Computed values

When AlC2V (#186) is calculated with PET-OMat-S (machine-learned potential), the E_f is 0.1 eV per atom.
When pyrite CoS2 is calculated with HSEsol, the magnetic moment is 0.3 Bohr magnetons per atom. Experiment gives CoS2 (Pa-3) a saturation moment per atom of 0.27 μB (pyrite, given as unpaired electrons per Co, saturation magnetization).
When MoS7TeW3 (#8) is calculated with PET-OMAD-S+D3(BJ) (machine-learned potential), the E_f is -0.9 eV per atom.
When the (010) surface of Pt3NiSi4 (P21/m) (7.1 Å film) is calculated with DFT-PBEsol, the work function φ is 4.8 eV.
When the (010) surface of CoGeNiSi (#26) (5.9 Å thick layer) is calculated with DFT-PBEsol (remark: doubtful: it includes the strain energy of another functional's geometry), the specific surface energy is 2.2 J/m2.
We ran DFT-PBE on a Nb_{Ta}^{×} center in ordered Ta0.5Nb0.5C (#166) (28-site supercell, all Δμ = 0 relative to the elemental phases) (remark: doubtful: it includes the strain energy of another functional's geometry) and found that its formation energy is 0.1 eV.
When the (100) surface of BrIn2P (#31) (6.2 Å thick layer) is calculated with RPBE, the electron affinity χ is 4.2 eV.
When the (010) surface of Hf3C2N (Immm) (6.8 Å film) is calculated with AM05, the average DOS within approximately ±0.2 eV of the Fermi level is 0.240 states/eV per atom.